c-boron phosphide, Cu at the B position | DD-RSH-CAM (remark: this method missed its lab check) | most positive thermodynamically stable charge state: 1 e | minimum stable charge q_min: -2 e
the reaction Ru(PhEt)(chd)* → Ru(chd)* + PhEt* on Ru(0001) precovered with 7.5 NH per nm², 1.59 nm² cell, PhEt: ethylbenzene, chd: 1,3-cyclohexadiene | rev-vdW-DF2 (remark: DFT didn't follow the whole path) | dTS(Ru-C), breaking bond: 2.18 Å | ν_imag of the transition state (magnitude, slab frozen): 49 1/cm | q_ads(TS), net Bader charge: 0.08 e | ΔE_ZPE‡ for the forward reaction: -0.04 eV
amorphous In-Ga-Zn oxide (In:Ga:Zn = 4:2:3), Zn atom (bonded to 5 O; 3.43 Å from the defect) at an O vacancy (charge +2; the missing O was bonded to 2 In, 1 Ga and 1 Zn; nearest metals Ga at 2.0 Å, In at 2.1 Å, In at 2.5 Å, Zn at 2.6 Å and Zn at 3.2 Å) | HSE06 on r2SCAN geometries (remark: such values missed their lab check; a learned potential made the glass) | ⁶⁷Zn NQCC (C_Q): -11.9 MHz
interstitial H in amorphous Ga-Zn oxide (Ga:Zn = 1:5), mean over samples | DD-PBE0 + transition-state theory with r2SCAN prefactors (remark: a learned potential made the glass; the activation energy is too high, to judge by measurements) | base-10 logarithm of the defect diffusivity in cm²/s at 100 °C in the +1 charge state: -18.3 | base-10 logarithm of the defect diffusivity in cm²/s at 200 °C in the +1 charge state: -14.6 | base-10 logarithm of the defect diffusivity in cm²/s at 300 °C in the +1 charge state: -12.3 | base-10 logarithm of the defect diffusivity in cm²/s at 400 °C in the +1 charge state: -10.6
vacuum-separated Hf0.5Zr0.5O2 (101) slab containing 4 cation planes and constructed from the non-centrosymmetric orthorhombic structure (space group Pca2_1), polar c axis, alternating Hf/Zr planes, (1×2) surface cell, 1 O²⁻ added to the positive face and as many removed from the negative face per 74 Å² | one-shot HSE06 on r2SCAN+rVV10 orbitals and geometries (remark: this method missed its lab check; it may have no barrier to the lower form; only metastable; the k-mesh can miss a band edge) | bulk-referenced ionization potential of the positively polarized surface: 7.47 eV | ionisation energy from the bulk band edge (polarisation's negative face): 7.30 eV
gaseous CH2=C=CH2, name: allene | CCSD(T)//ωB97X-D3(BJ) | first vertical ionization energy: 10.31 eV | first adiabatic ionization energy: 9.66 eV
Ge–H oxidation reaction between the germanium model cluster GeH(GeH3)2-H and H2O2 in water, 1 further explicit water, etchant at 1 mol/L, one-step oxidation | LC-ωPBE-D3(BJ)/SMD//B3LYP-D4 (remark: this method missed its lab check; the change with temperature is unreliable; B3LYP-D4 and ωB97M-V disagree, so the saddle may be misplaced; ωB97M-V's barriers for Ge and SiGe are far above those from measured etch rates) | decadic logarithm of the Eyring–Polanyi rate per bond in s⁻¹ at 80 °C with etchant at 1 mol dm⁻³: -16.0
NbCl5* + SiCl3* → NbCl4* + SiCl4* on NbSi2(10-12) (Si termination) | harmonic transition-state theory on rev-vdW-DF2 (remark: this method missed its lab check on barriers; the surface itself rearranges; a much lower path may exist; further bonds break past the saddle) | log10 of the forward rate constant in site⁻¹ s⁻¹ at 200 °C and unit coverages: -1.2 | log10 of the forward rate constant in site⁻¹ s⁻¹ at 300 °C and unit coverages: 1.3 | log10 of the forward rate constant in site⁻¹ s⁻¹ at 400 °C and unit coverages: 3.0 | log10 of the reverse rate coefficient in s⁻¹ per surface site at 300 °C, for unit coverages of the reacting species: 5.2